First-principles data

compound  symmetry  functional  heat of formation [eV atom⁻¹]
AlAuTe2  I-42d, no. 122  r2SCAN meta-GGA  -0.35
Mo8BS16Cl3  R32, no. 155  r2SCAN+rVV10  -1.01
Nb11Ta7Te24  P2/m, no. 10  rev-vdW-DF2  -0.33
Na3SbTe3  P213, no. 198  r2SCAN+rVV10  -0.77
HfTe2O6  P21, no. 4  r2SCAN+rVV10  -2.02
MoVNaO6  P1, no. 1  r2SCAN+rVV10  -2.29
Au2Pd7La3  P4/mmm, no. 123  r2SCAN+rVV10  -0.78
Al9Co2Ba  P6/mmm, no. 191  r2SCAN meta-GGA  -0.42
Al6Ga5Ir4  R3, no. 146  r2SCAN meta-GGA  -0.63
Co3Mn2VGe3  Amm2, no. 38  r2SCAN meta-GGA  -0.25
VTi4CN4  R3m, no. 160  r2SCAN meta-GGA  -1.64
LuSi3O  P-3m1, no. 164  r2SCAN+rVV10  -1.40
PbTa2O6  C2/c  r2SCAN meta-GGA  -2.76
KNaNb2O6 (potassium sodium niobate)  R3, no. 146  r2SCAN meta-GGA  -2.75
AlZn2BiTe2  P3m1, no. 156  r2SCAN+rVV10  -0.33
delafossite AgLuO2  -  r2SCANh  -2.49
Zr3WN6  Cmc21  r2SCAN meta-GGA  -1.42
Hf3Be3C5  R3m  r2SCAN meta-GGA  -0.36
thallium indium disulfide-II  R-3m, no. 166  DFT (PBEsol)  -0.54
Bi3Ga3InAs  R3m, no. 160  r2SCAN meta-GGA  -0.09
perovskite VSrO3  -  DFT (PBEsol)  -2.87
CO2 (carbon dioxide)  P42/mnm, no. 136  r2SCAN meta-GGA  -1.36
SnFeCuLiS4  I-4, no. 82  r2SCAN meta-GGA  -0.70
KLiNb2Se4  P-3m1  r2SCAN+rVV10  -1.22
CuSiSe  P-3m1, no. 164  r2SCAN+rVV10  -0.10
Sn2Ca6Sr3GeS12  P3m1, no. 156  r2SCAN+rVV10  -1.96
CsZnP  Cmce  r2SCAN+rVV10  -0.56
VTiZnLiN4  I-4, no. 82  r2SCAN meta-GGA  -1.03
Sn6GeO8  F-43m, no. 216  r2SCAN meta-GGA  -1.45
InNb8Sb  P4/mmm, no. 123  r2SCAN meta-GGA  -0.08
Sn2PbO6  P321, no. 150  r2SCAN meta-GGA  -1.53
BiPbIn  I41md, no. 109  r2SCAN+rVV10  0.04